DFT results

a 2-atom Ti cluster on monolayer MoSe2, lowest form found, unreacted with the surface
functional: rev-vdW-DF2
remark: the same calculation in r2SCAN+rVV10 missed its lab check
binding energy per atom relative to isolated adatoms (positive = bound): 0.61 eV
single-atom removal energy, referenced to an isolated adatom on the surface: 1.22 eV
energy per atom relative to the bulk metal: 2.59 eV
E$_{bind}$ per atom, free-atom reference (positive = stable): 2.79 eV

a 3-atom Fe cluster on Ti(0001), lowest form found, unreacted with the surface
functional: r²SCAN+rVV10
remark: this method missed its lab check; rests on an intact structure that is metastable against reacting with the surface; the slab's magnetism may be an artefact; its magnetic state differs between methods
binding energy per atom relative to isolated adatoms (positive = bound): 0.35 eV
single-atom removal energy, referenced to an isolated adatom on the surface: 0.62 eV
energy per atom relative to the bulk metal: 0.63 eV
E$_{bind}$ per atom, free-atom reference (positive = stable): 4.26 eV